Calculated properties

1. parallel-aligned MoS2 bilayer undergoing in-plane interlayer translation from AbA BcB to AbA CaC registry, under 8 GPa of vertical compressive stress, atomic planes lettered upward, capitals mark anions: LDA (remark: not checked against measurements) 2D elastic stiffness c11 (single layer) 146.7 N/m, 2D elastic stiffness c12 (single layer) 33.5 N/m
2. a parallel bilayer of InSe sliding from AbbA BccB to AbbA CaaC stacking, under a vertical pressure of 0.5 GPa, sites lettered from the bottom, anions in capitals: r²SCAN+rVV10 (remark: not checked against measurements) 2D elastic stiffness c11 (single layer) 59.9 N/m, 2D elastic stiffness c12 (single layer) 17.5 N/m
3. bilayer SnS2 in antiparallel alignment as it slides from the AbC AcB to the AbC BaC configuration, under 1 GPa of vertical compressive stress, atomic planes lettered upward, capitals mark anions: r²SCAN+rVV10 (remark: not checked against measurements) 2D elastic stiffness c11 (single layer) 81.4 N/m, 2D elastic stiffness c12 (single layer) 19.9 N/m
4. parallel-aligned MoSe2 bilayer undergoing in-plane interlayer translation from AbA BcB to AbA CaC registry, biaxial strain of +1%, stacking sequence read from the bottom up, capital letters denote anions: LDA (remark: not checked against measurements) 2D elastic stiffness c11 (single layer) 115.3 N/m, 2D elastic stiffness c12 (single layer) 24.7 N/m
5. bilayer PtSe2 in antiparallel alignment as it slides from the AbC AcB to the AbC BaC configuration, under 1 GPa of vertical compressive stress, atomic planes lettered upward, capitals mark anions: r²SCAN+rVV10 (remark: not checked against measurements) 2D elastic stiffness c11 (single layer) 81.9 N/m, 2D elastic stiffness c12 (single layer) 22.9 N/m
6. parallel-aligned WSe2 bilayer undergoing in-plane interlayer translation from AbA BcB to AbA CaC registry, biaxial strain of +4%, stacking sequence read from the bottom up, capital letters denote anions: LDA (remark: not checked against measurements) 2D elastic stiffness c11 (single layer) 98.9 N/m, 2D elastic stiffness c12 (single layer) 18.9 N/m
7. a bilayer of α-In2Se3 (fourfold side up) on α-In2Se3 (fourfold side down) sliding from AbBcA BaCcB to AbBcA CbAaC stacking, under a vertical pressure of 0.5 GPa, sites lettered from the bottom, anions in capitals: optB86b-vdW (remark: not checked against measurements) 2D elastic stiffness c11 (single layer) 67.0 N/m, 2D elastic stiffness c12 (single layer) 26.5 N/m